Q: What does a collision-limit estimate on CCSD(T)//PBE0-D3(BJ) give for the gas-phase reaction [AlCl2(OiPr)]2 → 2 AlCl2(OiPr) (remark: not checked against measurements)?
A: The upper limit of log10 k∞ (k∞ in s⁻¹) at 200 °C is -13.0, the upper limit of log10 k∞ (k∞ in s⁻¹) at 300 °C is -7.1 and the upper limit of log10 k∞ (k∞ in s⁻¹) at 400 °C is -3.0.

Q: What does a collision-limit estimate on CCSD(T)//PBE0-D3(BJ) give for the gas-phase reaction RhCl(PF3)2 → RhCl(PF3) + PF3 (remark: not checked against measurements; spin-orbit coupling is treated only roughly; a ground state's spin is unsure)?
A: The upper limit of log10 k∞ (k∞ in s⁻¹) at 200 °C is -4.5, the upper limit of log10 k∞ (k∞ in s⁻¹) at 300 °C is -0.4 and the upper limit of log10 k∞ (k∞ in s⁻¹) at 400 °C is 2.5.

Q: What does a collision-limit estimate on PBE0-D3(BJ) give for the gas-phase reaction [W(OMe)5]2 → 2 W(OMe)5 (remark: not checked against measurements; a ground state's spin is unsure)?
A: The upper limit of log10 k∞ (k∞ in s⁻¹) at 200 °C is 6.5, the upper limit of log10 k∞ (k∞ in s⁻¹) at 300 °C is 9.1 and the upper limit of log10 k∞ (k∞ in s⁻¹) at 400 °C is 10.9.

Q: What does a collision-limit estimate on r²SCAN-D4//PBE0-D3(BJ) give for the gas-phase reaction [Ag(iPr-fmd)]2 → 2 Ag(iPr-fmd) (iPr-fmd: N,N'-diisopropylformamidinato) (remark: not checked against measurements)?
A: The upper limit of log10 k∞ (k∞ in s⁻¹) at 200 °C is -20.9, the upper limit of log10 k∞ (k∞ in s⁻¹) at 300 °C is -13.6 and the upper limit of log10 k∞ (k∞ in s⁻¹) at 400 °C is -8.5.

Q: What does a collision-limit estimate on ωB97M-V//PBE0-D3(BJ) give for the gas-phase reaction SiMe3(NMe2) → SiMe3 + NMe2 (remark: not checked against measurements)?
A: The upper limit of log10 k∞ (k∞ in s⁻¹) at 200 °C is -24.9, the upper limit of log10 k∞ (k∞ in s⁻¹) at 300 °C is -17.2 and the upper limit of log10 k∞ (k∞ in s⁻¹) at 400 °C is -11.8.

Q: What does a collision-limit estimate on ωB97M(2)//PBE0-D3(BJ) give for the gas-phase reaction Se(NHMe)2 → Se(NHMe) + NHMe (remark: not checked against measurements)?
A: The upper limit of log10 k∞ (k∞ in s⁻¹) at 200 °C is -4.2, the upper limit of log10 k∞ (k∞ in s⁻¹) at 300 °C is -0.1 and the upper limit of log10 k∞ (k∞ in s⁻¹) at 400 °C is 2.8.

Task: estimate the a collision-limit estimate on PBE0-D3(BJ) result for the gas-phase reaction [Ge(NMe2)2]2 → 2 Ge(NMe2)2 (remark: not checked against measurements; at the collision or kT/h limit).
Answer: upper limit of log10 k∞ (k∞ in s⁻¹) at 400 °C 13.1

Q: What does a collision-limit estimate on CCSD(T)//PBE0-D3(BJ) give for the gas-phase reaction TaBr5 → TaBr4 + Br (remark: not checked against measurements)?
A: The upper limit of log10 k∞ (k∞ in s⁻¹) at 200 °C is -12.8, the upper limit of log10 k∞ (k∞ in s⁻¹) at 300 °C is -7.6 and the upper limit of log10 k∞ (k∞ in s⁻¹) at 400 °C is -4.0.

Q: What does a collision-limit estimate on ωB97M(2)//PBE0-D3(BJ) give for the gas-phase reaction YCl2(SMe) → YCl2 + SMe (remark: not checked against measurements)?
A: The upper limit of log10 k∞ (k∞ in s⁻¹) at 200 °C is -21.3, the upper limit of log10 k∞ (k∞ in s⁻¹) at 300 °C is -14.3 and the upper limit of log10 k∞ (k∞ in s⁻¹) at 400 °C is -9.5.

Q: What does a collision-limit estimate on CCSD(T)//PBE0-D3(BJ) give for the gas-phase reaction Ir(Me-amd)(CO)2 → Ir(CO)2 + Me-amd (Me-amd: N,N'-dimethylacetamidinato) (remark: not checked against measurements; spin-orbit coupling is treated only roughly; the program warned about an electronic state)?
A: The upper limit of log10 k∞ (k∞ in s⁻¹) at 200 °C is -29.6, the upper limit of log10 k∞ (k∞ in s⁻¹) at 300 °C is -21.0 and the upper limit of log10 k∞ (k∞ in s⁻¹) at 400 °C is -15.0.

Task: estimate the a collision-limit estimate on PBE0-D3(BJ) result for the gas-phase reaction HfEt4 → HfEt3 + Et (remark: not checked against measurements).
Answer: upper limit of log10 k∞ (k∞ in s⁻¹) at 200 °C -14.0, upper limit of log10 k∞ (k∞ in s⁻¹) at 300 °C -8.2 and upper limit of log10 k∞ (k∞ in s⁻¹) at 400 °C -4.1

Q: What does a collision-limit estimate on r²SCAN-D4//PBE0-D3(BJ) give for the gas-phase reaction SiMe3(acac) → SiMe2(acac) + Me (acac: acetylacetonato) (remark: not checked against measurements)?
A: The upper limit of log10 k∞ (k∞ in s⁻¹) at 200 °C is 0.6, the upper limit of log10 k∞ (k∞ in s⁻¹) at 300 °C is 3.6 and the upper limit of log10 k∞ (k∞ in s⁻¹) at 400 °C is 5.7.

Q: What does a collision-limit estimate on r²SCAN-D4//PBE0-D3(BJ) give for the gas-phase reaction GeH3Me → GeH3 + Me (remark: not checked against measurements)?
A: The upper limit of log10 k∞ (k∞ in s⁻¹) at 200 °C is -15.2, the upper limit of log10 k∞ (k∞ in s⁻¹) at 300 °C is -9.4 and the upper limit of log10 k∞ (k∞ in s⁻¹) at 400 °C is -5.3.

Task: estimate the a collision-limit estimate on PBE0-D3(BJ) result for the gas-phase reaction [ZrI4]2 → 2 ZrI4 (remark: not checked against measurements).
Answer: upper limit of log10 k∞ (k∞ in s⁻¹) at 200 °C 12.4

Q: What does a collision-limit estimate on PBE0-D3(BJ) give for the gas-phase reaction [InF3]2 → 2 InF3 (remark: not checked against measurements)?
A: The upper limit of log10 k∞ (k∞ in s⁻¹) at 200 °C is -2.5, the upper limit of log10 k∞ (k∞ in s⁻¹) at 300 °C is 1.1 and the upper limit of log10 k∞ (k∞ in s⁻¹) at 400 °C is 3.7.

Task: estimate the a collision-limit estimate on PBE0-D3(BJ) result for the gas-phase reaction Ni(CO)3(NMe3) → Ni(CO)3 + NMe3 (remark: not checked against measurements).
Answer: upper limit of log10 k∞ (k∞ in s⁻¹) at 200 °C 11.2 and upper limit of log10 k∞ (k∞ in s⁻¹) at 300 °C 12.5